Crystal & Symmetry & Case & Functional & Result \\
\hline
Mg$_{4}$Hg$_{3}$CdS$_{2}$Se$_{6}$ & Cm & - & r2SCAN & volume 26.9 Å³ per atom \\
AgYSrSe$_{3}$ & C2/m & neutral Se self-interstitial, 36-atom host supercell, chemical potentials taken from the elemental phases & r2SCAN & defect formation energy 0.45 eV \\
RhLaSb$_{2}$ & - & slab cut parallel to the (100) plane, roughly 13 angstroms thick, using the ordered phase's crystallographic axes, outermost lanthanum atoms replaced by cerium & r2SCAN & net moment 0.14 μB per atom \\
beta-TaLi$_{3}$O$_{4}$ & C2/c & Ni dopant on a Li site (site 1 of 3), 1 out of 12 & PBEsol+DMFT & largest lasting moment of a d shell in the paramagnet 0.964 μB; largest instantaneous moment of a d shell 1.033 μB \\